Calculated properties

We ran r2SCAN + T-matrix and Boltzmann transport on the Zn_Si defect in β-SiC (N_defect = 1e20 cm^-3, charge state -2, free-carrier scattering omitted) (remark: this method missed its lab check on dopants that give free carriers; the defect's scattering is probably a little low; may not be converged in the phonon mesh) and found that its κ_lat at room temperature with the defect modeled as a pure force-constant perturbation is 338 W m-1 K-1.